Formula, Symmetry, Functional, Result, experiment
Fr₃VCl₆·4H₂O, "Immm, orthorhombic", r²SCAN+U, electron effective mass m_e* along the a direction 7.3 m0, -
high tridymite (SiO₂), -, DFT (r2SCAN), m_e* in the ab plane 0.61 m0; electron effective mass along the c axis 0.62 m0, "SiO2 (amorphous): electron mass 0.5 m_e (film, tunnelling effective mass, thermally grown thin oxide, Fowler-Nordheim tunnelling)"
NaLa₂C₃O₉F, "P6̄m2, hexagonal", DFT (r2SCAN), m_e* in the ab plane 4.5 m0; electron effective mass along the c axis 5.5 m0, -
C₂₈H₄₆Ni, "P1̄, triclinic", r²SCAN+rVV10, conduction-band effective mass at 6° from [11̄0] 9.9 m0; conduction-band effective mass at 16° from [101] 27 m0, -
PmNdNa₂Te₄, "P2/m, monoclinic", r²SCAN+rVV10, electron effective mass in a direction tilted 4 degrees from the perpendicular to the ab plane 0.58 m0; electron effective mass perpendicular to that direction 0.40 m0, -
AuAc₄LiO₈, "Cmmm, orthorhombic", DFT (r2SCAN), electron effective mass m_e* along the a direction 0.80 m0; electron effective mass along the c axis 0.80 m0, -
WMnO₄, "C2/c, monoclinic", r²SCAN+U+rVV10, electron effective mass along a direction 14° from [100] 1.1 m0; b-axis electron effective mass 1.9 m0; electron effective mass in a direction tilted 14 degrees from the perpendicular to the ab plane 2.3 m0, -
TmDyLi₂Se₄, "P2/m, monoclinic", DFT (r2SCAN), electron effective mass m* along a direction tilted 5° from the reciprocal axis a* 0.58 m0; electron effective mass perpendicular to that direction 0.43 m0, -
CrTlGeSe₃, "P2₁/m, monoclinic", r²SCAN+rVV10, electron effective mass at 2° from the c axis 0.35 m0; b-axis electron effective mass 0.59 m0; electron effective mass m* along a direction tilted 2° from the reciprocal axis a* 1.4 m0, -
ZnLa₂BaS₅, "I4/mcm, tetragonal", DFT (r2SCAN), m_e* in the ab plane 0.47 m0; electron effective mass along the c axis 1.1 m0, -
K2YAcTe4, P2/m, r²SCAN+rVV10, electron effective mass along a direction 3° from [100] 0.47 m0; b-axis electron effective mass 0.48 m0; electron effective mass in a direction tilted 3 degrees from the perpendicular to the ab plane 0.82 m0, -
OsMg₂RaH₈, "P4₂/mmc, tetragonal", DFT (r2SCAN), m_e* in the ab plane 0.51 m0; electron effective mass along the c axis 1.5 m0, -
Hg3SiO2F6, P-3m1, r²SCAN+rVV10, m_e* in the ab plane 0.54 m0; electron effective mass along the c axis 1.1 m0, -
GaAuSe₂, "P4₂/m, tetragonal", r²SCAN+rVV10, m_e* in the ab plane 0.68 m0; electron effective mass along the c axis 1.1 m0, -
PuAl₂CeO₆, "C2, monoclinic", r²SCAN+U, b-axis electron effective mass 5.3 m0; electron effective mass at 4° from the c axis 6.0 m0; electron effective mass m* along a direction tilted 4° from the reciprocal axis a* 8.2 m0, -
Ca2AuP, R3m, r²SCAN+rVV10, m_e* in the ab plane 0.36 m0; electron effective mass along the c axis 1.5 m0, -
C₁₇H₁₀BrNO₄, "P2₁, monoclinic", r²SCAN+rVV10, b-axis electron effective mass 9.4 m0; electron effective mass m* along a direction tilted 11° from the reciprocal axis a* 25 m0, -
AlFrSe₂, "C2/c, monoclinic", r²SCAN+rVV10, electron effective mass in a direction tilted 8 degrees from the perpendicular to the ab plane 0.22 m0; electron effective mass along a direction 8° from [100] 0.26 m0; b-axis electron effective mass 0.29 m0, -
Cr₂LuCsO₈, "P3̄m1, trigonal", DFT (r2SCAN), m_e* in the ab plane 1.6 m0; electron effective mass along the c axis 4.0 m0, -
Li₂Rb₂SiO₄, "P1̄, triclinic", DFT (r2SCAN), conduction-band effective mass at 10° from [110] 0.45 m0; conduction-band effective mass at 12° from [101̄] 0.48 m0; conduction-band effective mass at 19° from [11̄1] 0.50 m0, -
C₂H₂₀CdN₆O₁₂S₂, "P1̄, triclinic", r²SCAN+rVV10, electron effective mass at 12° from the normal to the ac plane 0.60 m0; electron effective mass along a direction 16° from [100] 0.66 m0; electron effective mass in a direction tilted 16 degrees from the perpendicular to the ab plane 1.1 m0, -
KScPuBr6, P-31c, r²SCAN+rVV10, m_e* in the ab plane 9.6 m0; electron effective mass along the c axis 27 m0, -
CaK₄Cl₆, "R3̄c, rhombohedral", r²SCAN+rVV10, m_e* in the ab plane 0.48 m0; electron effective mass along the c axis 0.44 m0, -
SnCaN₂, "Pna2₁, orthorhombic", DFT (r2SCAN), electron effective mass m_e* along the a direction 0.28 m0; electron effective mass along the c axis 0.28 m0; b-axis electron effective mass 0.34 m0, -